First-principles data

TASK predicts that V_O near the Al2SiO5/GaN(0001) interface (GaN(0001) Ga-face/amorphous Al2SiO5, interface 1, 4.0 Å into the Al2SiO5, site with 2 Al + 1 Si nearest neighbours) (remark: one site in one model; shallow levels aren't counted; a nearby site is lower; a lower state of another sort isn't counted; includes a wider rearrangement of the stack; a lower structure may be missing) has an equilibrium trap charge state with the Fermi level at Ev of GaN of 2 e and an equilibrium charge state with EF at the conduction band edge of GaN of 0.00 e. r2SCAN molecular dynamics gives one impact of a neutral 25 eV Ar atom on AlN(0001) with NH2 on three in four of the top Al atoms and NH3 on the rest (0° incidence (along the normal), aimed 0.1 Å from the top Al atom, passing an H 0.6 Å above the top at 0.75 Å and another H 0.5 Å above the top at 0.90 Å, slab temperature 0 K) (remark: not checked against measurements; the total energy wasn't well conserved; one trajectory, not a mean) a final translational energy E_f of scattered Ar of 3.02 eV and an E_f/Ei of the scattered Ar of 12.1 %. r2SCAN+rVV10 on r2SCAN geometries predicts that an extra Ir atom in amorphous GeO2 (charge 0, mean over cells' lowest sites) (remark: not checked against measurements; a learned potential made the glass) has a solution energy relative to bulk Ir of 2.96 eV and an insertion energy relative to an isolated Ir atom of -4.62 eV. optB88-vdW//rev-vdW-DF2 gives the reaction Ru(dmbd)(CO)3* → Ru(CH3C(CH2)C(CH2)CH2)(CO)3* + H* on Ru(10-15) (dmbd: 2,3-dimethylbutadiene) (remark: the same calculation in rev-vdW-DF2 missed its lab check; it probably has a faster way to split) an Ea,app (from the gas-phase reactant) of -4.12 eV. RPBE gives diffusion of the interstitial F in bulk CsCl-type IrAl (remark: not checked against measurements) a migration barrier Em of 0.40 eV. optB88-vdW//rev-vdW-DF2 gives F atom transfer from adsorbed CH3F to the Si-terminated Mo5Si3(110) surface, leaving CH3* (remark: the same calculation in rev-vdW-DF2 missed its lab check; a structure isn't fully relaxed) an ETS − EIS, with the adsorbed reactant as initial state of 0.63 eV and an Ea,app (from the gas-phase reactant) of 0.37 eV. r2SCAN gives an O atom (bonded to 2 Ga and 2 Zn; to 3 Ga without the defect; 2.67 Å from the defect) at interstitial H (charge -1; as H on metal; nearest metals Zn at 1.7 Å, Ga at 1.7 Å, Ga at 3.2 Å, Ga at 3.3 Å and Ga at 3.4 Å) in amorphous ternary oxide containing gallium and zinc in a mole ratio of 2 to 1 (remark: not checked against measurements; a learned potential made the glass; usually not the lowest form at this charge; includes a lasting rearrangement of the glass; without the cell's charged background, about 0.2 eV higher per unit of positive charge; with the core hole its sign may differ) an initial-state oxygen 1s core-electron binding energy minus its mean value in the film without defects of 0.13 eV and an initial-state O 1s core-level binding energy shift relative to the same atom in the defect-free structure of -0.41 eV. r2SCAN on HSE06 geometries gives silicon-site tin complexed with silicon-site gallium in α-quartz SiO2 [P3_221, trigonal] (charge 0, spin 1/2, about C1 symmetry, nucleus: Si with 4 O at 1.60 to 1.62 Å, 3.79 Å from the atom with the most spin) a Voronoi spin population of the atom of -0.001 electrons. r2SCAN+rVV10 gives a single Mo adatom on the W(110) surface alloy with 25 at.% Sb in the outermost layer (remark: not checked against measurements; the adatom is metastable, as it's lower once it enters or rearranges the surface; it may sink or react before it hops; a lower route may have been missed; the added element's arrangement is assumed) an Ed (hopping, easiest direction) of 1.108 eV. HSE06 gives hafnium-site aluminum complexed with hafnium-site aluminum in monoclinic HfO2 [P2_1/c, monoclinic] (charge -1, spin 1/2, about C1 symmetry, nucleus: O with 1 Al at 1.85 Å and 2 Hf at 2.17 to 2.20 Å, 2.38 Å from the atom with the most spin) (remark: this charge is never the stable one) a ¹⁷O A_iso of -43.6 MHz, an A_dip(¹⁷O) (A∥ = A_iso + 2A_dip) of -31.7 MHz, a quadrupolar coupling constant χ of oxygen-17 of -2.72 MHz, a η_EFG of 0.56, a Voronoi spin population of the atom of 0.187 electrons and a s contribution to the site's PAW-sphere spin magnetisation of 0.007 electrons. RPBE on r2SCAN geometries predicts that aluminum-site zirconium in RuAl [Pm-3m, cubic] (rich limits from the elemental reference phases or the onset of spontaneous vacancy formation, neglecting secondary compound phases) (remark: not checked against measurements) has a heat of solution of bulk zirconium at the Ru-rich limit of -1.30 eV and a heat of solution of bulk zirconium at the Al-rich limit of -0.03 eV. RPBE ΔSCF on r2SCAN+rVV10 geometries gives a C atom (bonded to 3 H and N; one of 2 alike) of intact adsorbed SiH3(NMe2) on O-covered Mo(110) (0.50 ML, threefold sites, 2×1) (adsorbate coverage of 0.89 per nm²) (remark: its lab check passed, but had no case like this; at best metastable, as a reacted form is lower; the hole is probably overscreened in this small cell) a C 1s core-level binding energy relative to EF (calibrated against one experimental peak) of 285.80 eV. r2SCAN+rVV10 gives the reaction Ge-S + HBr → Ge-Br + H-S of one molecule with one Ge-S bond in a-GeS2 (one typical bond, r = 2.27 Å, θ(Ge–S–Ge) = 82°, nearest neighbors of attacked Ge: 4 S, of leaving S: 2 Ge) (remark: this method missed its lab check on reaction energies; a learned potential made the glass) a Gibbs free energy of reaction at 25 °C with each gas at 1 bar of 0.32 eV, a Gibbs free energy of reaction at 400 °C with each gas at 1 bar of 0.86 eV and a Gibbs free energy of reaction at 900 °C with each gas at 1 bar of 1.56 eV. HSE06 on r2SCAN geometries predicts that a Ga atom (bonded to 4 O; 3.71 Å from the defect) at interstitial H (charge -1; as H on metal; nearest metals Ga at 1.5 Å, Ga at 2.7 Å, Ga at 2.8 Å, Ga at 2.9 Å and Ga at 3.1 Å) in amorphous ternary oxide containing indium and gallium in a mole ratio of 1 to 5 (remark: such values missed their lab check; a learned potential made the glass; usually not the lowest form at this charge) has a gallium-71 quadrupolar coupling C_Q of 19.6 MHz. DD-PBE0 on HSE06 geometries gives titanium-site cobalt in anatase (TiO2) (charge -1, spin 2, about Cs symmetry, nucleus: Ti with 6 O at 1.92 to 1.99 Å, 3.7 Å from the atom with the most spin) a Voronoi spin population of the atom of 0.023 electrons. r2SCAN-D4//ωB97X-D3(BJ) gives the gas-phase ion-pair formation e⁻ + BMe3(SMe2) → BMe2(SMe2)⁺ + CH3⁻ + e⁻ (remark: not checked against measurements) a thermochemical threshold Eth(0 K) of 8.54 eV. LAK with a full core hole on r2SCAN geometries gives an O atom (neighbours Ga at 1.94 Å (which has 4 O), Ga at 2.00 Å (4 O), In at 2.16 Å (6 O), In at 2.52 Å (6 O); 1.98 Å from the defect) at an O vacancy (charge 0; the missing O was bonded to 1 In and 2 Ga; nearest metals In at 1.6 Å, Ga at 1.8 Å, Ga at 2.1 Å, In at 2.9 Å and In at 3.6 Å) in In-Ga-Zn oxide (amorphous, 2:3:1 metal atomic ratio) (remark: such values missed their lab check; a learned potential made the glass) an O K-edge NEXAFS onset shift referenced to the same atom without the defect of 0.02 eV and an O K-edge XAS centroid shift vs. the same atom in the defect-free structure of 0.07 eV. rev-vdW-DF2 gives the reaction PF3* → PF2* + F* on Mo/Si-terminated tetragonal MoSi2(110) (remark: this method missed its lab check) an ETS − EIS, with the adsorbed reactant as initial state of 0.76 eV and an Ea,app (from the gas-phase reactant) of -0.99 eV. PBEsol gives an isolated Zr adatom at the B-type step (triangular microfacet) on Pd(111) (remark: the adatom is metastable, as it's lower once it enters or rearranges the surface; the program warned about an electronic state) a ΔE(terrace → step foot) of -1.254 eV. harmonic transition-state theory on RPBE//rev-vdW-DF2 predicts that the reaction Si2H6* → SiH3SiH2* + H* on Si-terminated NiSi2(111) precovered with 15.6 Si per nm² (1.15 nm² cell) (remark: the reactant is unbound in this method, so this means little) has a log₁₀ of the forward rate constant kf (s⁻¹) at 200 °C of 4.2, a log₁₀ of the forward rate constant kf (s⁻¹) at 300 °C of 5.6 and a log₁₀ of the forward rate constant kf (s⁻¹) at 400 °C of 6.6. ωB97M-V/SMD//B3LYP-D4 gives the fourth transition state in the aqueous cleavage of the Si-N bond of Si(NH2)(OH)2-NH2 (a cluster model of silicon nitride) by HF with HCl (3 further explicit waters, etchant at 1 mol/L, its parts already together, associative path; at this point: Si-N breaks) a Wiberg index of the scissile Si–N bond to the leaving group of 0.06, an IAO partial charge of the central Si of 1.99 e and an IAO partial charge of the leaving nitrogen atom of -0.88 e. HSE06 gives Na on Sn's site in Zn2SnO4 [P4122] a zero-phonon line (ZPL) for hole capture at q = -1 of 1.78 eV. r2SCAN + one-dimensional multiphonon theory with HSE06 coupling gives a vacant indium site complexed with gallium-site silicon in InGaZnO4 [P2/m, monoclinic] (cation-ordered model, 6-fold O-coordinated In site, mean neighbour distance 2.19 Å, spin moment 1 μB at charge -1 and 0 μB at charge -2) (remark: from an extrapolated curve; near or past the s-wave limit, so it only shows fast capture; such values missed their lab check badly, and real capture can be far faster) a direct multiphonon-emission cross section for valence-band hole capture at room temperature, q = -2 of 3.4e-14 cm². TASK predicts that In_Si near the a-SiO2/a-InGaZnO4 interface (within a-SiO2, 2.1 Å beyond interface 2, first shell of 4 O) (remark: one site in one model; includes a wider rearrangement of the stack; involves a charge at which the stack's own anions bond to each other; not converged with the cell's size; the same calculation in HSE06 missed its lab check) has a U_eff = E(q+1) + E(q−1) − 2E(q) at q = 0 of -0.43 eV. RPBE predicts that W diffusion along the coincidence interface of Mo(110) with Ti-terminated TiN(111) (matched at 14:13 surface cells, rotated by 0.8°, TiN strained by 0.2% and -2.7%) (remark: the same calculation in r2SCAN missed its lab check; an idealized interface) has a migration energy of the substitutional tungsten–molybdenum vacancy complex along [-111] of 1.30 eV and a migration energy of the substitutional tungsten–molybdenum vacancy complex along [1-12] of 1.30 eV. r2SCAN+rVV10 on rescaled PBEsol geometries predicts that the step along [010] on the (100) surface of Ni [Fm-3m] (unreconstructed, one layer high) (remark: not checked against measurements; not resolved from the numerical error) has an inverse-square step repulsion constant A (A/w² contribution to the step energy per length at separation w) of 9 meV Å. optB88-vdW//rev-vdW-DF2 predicts that the reaction Cu(cyclo[CCHCHCHCH])(P(CH3)3)* → Cu(P(CH3)3)* + cyclo[CCHCHCHCH]* on Al/Cu-terminated θ-CuAl2(101) (remark: this method puts whole depositions too far uphill) has a reaction energy for separately adsorbed reactants and products of -0.50 eV. HSE06 on r2SCAN geometries predicts that a Ga atom (bonded to 4 O; 3.71 Å from the defect) at an O vacancy (charge 0; the missing O was bonded to 2 In and 1 Ga; nearest metals Ga at 1.6 Å, In at 2.0 Å, In at 2.3 Å, In at 3.6 Å and In at 3.7 Å) in amorphous In-Ga oxide (In:Ga = 1:1) (remark: such values missed their lab check; a learned potential made the glass; the sign means little, as η is near 1) has a gallium-71 quadrupolar coupling C_Q of -19.4 MHz. HSE06 on r2SCAN+rVV10 geometries predicts that Mg-Ti co-doped wurtzite GaN with 16.7% Mg and 16.7% Ti on the cation sites (uniform switching path through layered-hexagonal, (0001) film, ε_biax = -2%, one quasirandom Ga32Mg8Ti8N48 cell) (remark: not checked against measurements) has a barrier height for polarization switching of 497.5 meV per formula unit. HSE06 at r2SCAN's lattice predicts that interstitial carbon complexed with carbon-site sulfur in 4H-SiC [P6_3mc, hexagonal] (4H host, C1-symmetric defect of net charge +1) has a C–C bond length at the defect of 1.415 Å. PW6B95-D3(BJ)//ωB97X-D3(BJ) predicts that the homogeneous gas-phase protolytic reaction between GeH3NH2 and NH3 producing GeH2(NH2)2 and H2 has a 298 K reaction enthalpy of -2.7 kJ/mol. r2SCAN predicts that a Ga atom (bonded to 5 O; to 4 O without the defect; 3.92 Å from the defect) at interstitial H (charge -1; as a hydroxyl; nearest metals Ga at 2.5 Å, Zn at 2.6 Å, Zn at 2.7 Å, Ga at 2.7 Å and Ga at 3.6 Å) in amorphous ternary oxide containing gallium and zinc in a mole ratio of 1 to 1 (remark: such values missed their lab check; a learned potential made the glass; metals trap two of the electrons; includes a lasting rearrangement of the glass) has a gallium-71 quadrupolar coupling C_Q of 12.8 MHz and a quadrupolar asymmetry of 0.66.